Calculated properties

Formula & Case & Theory & Remark & Closest nonbonded contact between adsorbate C and surface La [Å] & Largest-magnitude change in C-H bond length on adsorption (signed) [Å] & Largest adsorption-induced change in C-C bond length [Å] \\
\hline
C2H4 adsorbate on hexagonal La2O3(0001) bearing 10.0 OH per nm² from hydroxylation & molecular adsorption, coverage 0.83 nm⁻² & r2SCAN+rVV10 & one of several forms of this termination; the surface is metastable, as it has a lower form & 3.61 & 0.004 & 0.003 \\